Simulation summary

ZrGe3 in Cmcm, (001) surface, 9.6 Å film
functional: HISS
work function φ: 4.4 eV